compound & case & functional & remark & result \\
\hline
amorphous InGaZnO$_4$ & In atom (bonded to 6 O; to 5 O without the defect; 2.14 Å from the defect) at an O vacancy (charge +2; the missing O was bonded to 3 In and 1 Ga; nearest metals In at 2.1 Å, Ga at 2.3 Å, In at 2.5 Å, In at 3.0 Å and Ga at 3.3 Å) & r2SCAN & such values missed their lab check, which had only other elements; a learned potential made the glass; includes a lasting rearrangement of the glass & C_Q(¹¹⁵In) -261 MHz; quadrupole asymmetry parameter η 0.46 \\
amorphous InGaZnO_x (In/Ga/Zn molar ratio 1/1/2) & In atom (bonded to 5 O at 2.04 to 2.25 Å), no defects, quench #1 & LAK on r2SCAN geometries & such values missed their lab check, which had only other elements; a learned potential made the glass; the sign means little, as η is near 1 & C_Q(¹¹⁵In) -177 MHz \\